r²SCAN gives LiBaLuO3 (Cmcm) a mean Bader effective charge QB of Li of 0.86 e, a mean Bader effective charge QB of Ba of 1.54 e, a mean Bader effective charge QB of Lu of 2.12 e and a mean Bader effective charge QB of O of -1.50 e.